Calculated properties

Calculations on thermal ALD of Pt on Pt(111) from Pt(CH3)2(CO)2, then H2 (doses: 10 Pa for 2 s then 100 Pa for 10 s, with 5 s purges) with a mean-field microkinetic model on optB88-vdW//rev-vdW-DF2 (worse than guessing on published processes) (remark: this model missed its lab check; the model has no sink for the precursor's carbon, so any that stays limits growth; saturation is unsure, as dense layers rebuild the surface; self-limited growth) yield a net Pt GPC at 300 °C of 5.7 atoms/nm² and a net Pt GPC at 400 °C of 5.0 atoms/nm².